Computed values

HSE06@PBE gives Mg3HgS2Se2 (space group Cm) a theoretical smallest direct gap of 2.239 eV.